First-principles data

K2Zn3O4 in C2/c by an optimally tuned hybrid (PBE-based) -> tuned SR EXX fraction 26.3 %, second central moment of the Wannier function used in the tuning procedure 1.07 Å²
Ca₂CuZn₂P₃ in P6₃/mmc by an optimally tuned hybrid (PBE-based) -> tuned SR EXX fraction 21.0 %, second central moment of the Wannier function used in the tuning procedure 3.51 Å²
Ba3Sc2O6 in I4/mmm by an optimally tuned hybrid (PBE-based) -> tuned SR EXX fraction 24.2 %, second central moment of the Wannier function used in the tuning procedure 1.53 Å²
K₃Ag₃As₂ in R3̄m by an optimally tuned hybrid (PBE-based) -> tuned SR EXX fraction 25.0 %, second central moment of the Wannier function used in the tuning procedure 3.86 Å²